Calculated properties

r2SCAN on r2SCAN+rVV10 geometries gives a surface Hf atom (bonded to 4 F and O, and to 2 O of the adsorbate; 0.3 Å above the adsorbate-free surface's top heavy atom) beside intact adsorbed Si(OEt)4 on fluorinated monoclinic HfO₂(1̄11) surface (18.3 F/nm²) (areal coverage of 0.76 per square nanometer) (remark: the surface is metastable, as it has a lower form; a bond of the surface opens) an initial-state Bader charge of Hf (no core hole) of 2.76 e and a Hf Bader charge (core-hole state, incl. hole charge) of 2.97 e.